Computed values

* Al2Dy2NiO11Sr4 (Immm): r²SCAN formation energy -3.15 eV/atom
* In2O6SnZn (R3): HSE06 formation energy -1.58 eV/atom
* rock-salt OZn: r²SCAN formation energy -1.52 eV/atom; vs experiment: OZn (zincite, P63mc): formation enthalpy -348.3 kJ/mol (298 K)
* Li2VO3 (Cc): r2SCAN+U formation energy -2.45 eV/atom
* Cu3S2Se (I-4m2): r²SCAN formation energy -0.26 eV/atom
* ordered MgSe0.5S0.5 (R-3m): r2SCAN+rVV10 formation energy -1.57 eV/atom
* scheelite GeO4Zr: HSE06 formation energy -2.66 eV/atom
* Se4Te (Cc): r2SCAN+D4 formation energy 0.10 eV/atom
* ZnGeS2 (P3m1): r²SCAN formation energy -0.52 eV/atom
* ordered Sc1.5Al0.5N (P6_3/mmc): r²SCAN formation energy -1.57 eV/atom
* Ni2TeS3 (P4332): r2SCAN+rVV10 formation energy -0.28 eV/atom
* HgRa2Sn (Fm-3m): r²SCAN formation energy -0.64 eV/atom
* NiCoO2 (R-3m): r2SCAN+U formation energy -1.23 eV/atom
* CsKI2 (P4/mmm): r2SCAN+rVV10 formation energy -1.72 eV/atom
* Al4GaZn3 (R3m): r²SCAN formation energy 0.04 eV/atom
* Ag2HgS3SiTe (Cm): r2SCAN+rVV10 formation energy -0.32 eV/atom